Calculated properties

boron sillenite (Bi₁₂BO₂₀) by r2SCAN+rVV10 → formation energy -1.40 eV per atom
Mn₃Fe₂GaGe₂ in No. 63 by r2SCAN → formation energy -0.17 eV per atom